A (10-10) slab of vanadium molybdenum fluoride VMoF$_{6}$ (R-3, No. 148) (7.4 Å thin film) was studied in r²SCAN+rVV10, where its largest spin moment on one atom equals 1.963 μB. The neutral Fe vacancy (6-fold site) in Y-Fe-Ni compound Y$_{3}$Fe$_{8}$Ni (R-3m, No. 166) (vs. pure elements, 36 atoms/cell) was studied in DFT (PBEsol), where its defect formation energy equals 1.55 eV. A (11-20) slab of Sr-Zn-In compound SrZn$_{2}$In (R3m, No. 160) (6.6 Å thin film) was studied in rev-vdW-DF2, where its work function equals 3.56 eV. A (001) slab of Ta-Cr-Mn compound Ta$_{6}$Cr$_{5}$Mn (Immm, No. 71) (13.0 Å thin film) was studied in HISS (remark: doubtful: it includes the strain energy of another functional's geometry), where its surface energy equals 3.30 J/m2. Within hybrid DFT (HSE06), neutral Ta on the W site (next to 1 S and 5 Se) in TaW$_{3}$S$_{3}$Se$_{5}$ (Cm, No. 8) (vs. pure elements, 24 atoms/cell) (remark: doubtful: it includes the strain energy of another functional's geometry) is found to have a defect formation energy of -0.72 eV. A (110) slab of scandium nickel gallium germanide Sc$_{4}$Ni$_{2}$GaGe$_{4}$ (C2/m, No. 12) (7.6 Å thin film) was studied in DFT (PBEsol), where its work function equals 3.36 eV. Within DFT (PBEsol), the hafnium indium nitride Hf$_{6}$In$_{2}$N (Fm-3m, No. 225) is found to have a density of states within about 0.4 eV of the Fermi level of 0.802 states/eV per atom. Within hybrid DFT (HSE06), the (110) surface of MgBeSe2 (I-42d) (4.0 Å film) is found to have a calculated smallest direct gap of 4.383 eV. Within LAK, a 2D sheet of lanthanum tin iodide La$_{2}$SnI$_{2}$ (P-3m1, No. 164) (1L) is found to have an electron affinity of 4.13 eV. Within SevenNet-0 (machine-learned potential), Sb incorporated on the Zn sublattice (site 2 of 2) in zinc tantalum oxide Zn$_{3}$Ta$_{2}$O$_{8}$ (C2/c, No. 15) (substitution level 1/6) is found to have a substitution energy of 2.28 eV. Within BEEF-vdW, a (100) film of Ba3Al2GeSi (about 11 Å thick (on the ordered crystal's own axes), with Mg for the outermost Al) is found to have a density of states within about 0.2 eV of the Fermi level of 0.753 states/eV per atom. Se substituting for I in PtBr2I2 (Cmmm) (1 in 10) was studied in r²SCAN+D3(BJ), where its net spin moment of the cell equals 1 μB and its largest spin moment on one atom equals 0.559 μB.